Simulation summary

- InGaZnO4 (amorphous, quench rate = 3 K/ps), O atom (bonded to 1 Ga and 2 Zn; 3.97 Å from the defect) at an O vacancy holding two H (charge +2; as one H on metal and a hydroxyl; the missing O was bonded to 2 In and 1 Ga; nearest metals Ga at 1.9 Å, In at 2.0 Å, In at 2.3 Å, Ga at 3.3 Å and Zn at 3.6 Å): HSE06 on r²SCAN geometries (remark: such values missed their lab check; a learned potential made the glass) C_Q (e²qQ/h) of ¹⁷O 4.90 MHz